Task: estimate the r2SCAN result for MnFeNS (space group Pna2$_1$).
Answer: rigidity modulus 32 GPa and Young's modulus (Y) 87 GPa